DFT results

| crystal | symmetry | system | functional | mean IS (vs. metallic Ru) [mm/s] |
|---|---|---|---|---|
| orthorhombic Ru5AuGa6 intermetallic | Immm | 99Ru Mössbauer spectroscopy | r2SCAN | -0.66 |
| orthorhombic La2Ru3Ga9 intermetallic | Cmcm | 99Ru Mössbauer spectroscopy | r2SCAN | -0.46 |
| orthorhombic MoRu6Al5 intermetallic | Cmmm | 99Ru Mössbauer spectroscopy | r2SCAN | -0.34 |
| tetragonal ScNb2Ru3 intermetallic | P4/mmm | 99Ru Mössbauer spectroscopy | r2SCAN | -0.01 |
| YRu2Ga2 | I4/mmm | 99Ru Mössbauer spectrum | r2SCAN | -0.26 |
| orthorhombic zirconium ruthenium silicide (Zr2Ru5Si3) | Cmc21 | 99Ru Mössbauer spectroscopy | r2SCAN | -0.26 |
| Ti5Ru6Zn | Immm | 99Ru Mössbauer spectrum | r2SCAN | -0.07 |
| orthorhombic V2Ru3Rh3 intermetallic | Pmmm | 99Ru Mössbauer spectroscopy | r2SCAN | 0.04 |
| rhombohedral ZrRu4Ga3 intermetallic | R-3m | 99Ru Mössbauer spectroscopy | r2SCAN | -0.52 |
| rhombohedral Ru2O3F3 | R-3 | 99Ru Mössbauer spectroscopy | r2SCAN | -0.18 |
| tetragonal ZrRu3Ga2 intermetallic | P4/mmm | 99Ru Mössbauer spectroscopy | r2SCAN | -0.45 |
| tetragonal Nb5CrRu4 intermetallic | P4/mmm | 99Ru Mössbauer spectroscopy | r2SCAN | 0.03 |
| Sr3Ca3Ru4O14 | P1 | 99Ru Mössbauer spectrum | r2SCAN | -0.30 |
| Ru3CuGa4 | Pmmm | 99Ru Mössbauer spectrum | r2SCAN | -0.64 |
| tetragonal zirconium ruthenium aluminum boride (Zr2Ru5AlB2) | P4/mbm | 99Ru Mössbauer spectroscopy | r2SCAN | -0.21 |
| orthorhombic magnesium ruthenium phosphide (Mg4Ru5P2) | Pbam | 99Ru Mössbauer spectroscopy | r2SCAN | -0.50 |
| V4Ru5Ge | P4/mmm | 99Ru Mössbauer spectrum | r2SCAN | -0.08 |
| tetragonal Ru5Ti2GeB2 | P4/mbm | 99Ru Mössbauer spectroscopy | r2SCAN | -0.24 |
| Ti3Ru4Sn | Pmmm | 99Ru Mössbauer spectrum | r2SCAN | -0.21 |
| La2Ru3 | Fdd2 | 99Ru Mössbauer spectrum | r2SCAN | 0.21 |
| orthorhombic V2Ni3Ru3 intermetallic | Pmmm | 99Ru Mössbauer spectroscopy | r2SCAN | 0.09 |
| tetragonal niobium cobalt ruthenium boride (Nb2CoRu5B2) | P4/mbm | 99Ru Mössbauer spectroscopy | r2SCAN | -0.13 |
| orthorhombic Ta3Ru5 intermetallic | Pbam | 99Ru Mössbauer spectroscopy | r2SCAN | -0.08 |
| hexagonal GdRu2 intermetallic | P63/mmc | 99Ru Mössbauer spectroscopy | r2SCAN | 0.13 |